Simulation summary

| formula | space group | theory | remark | computed band gap [eV] |
|---|---|---|---|---|
| triclinic CsH₄O₅Sb | P1̄ | GW (G₀W₀@r2SCAN) | - | 6.74 |
| monoclinic CaN₄PmRe | P2₁/m | HSE06 | 4f levels left out | 3.05 |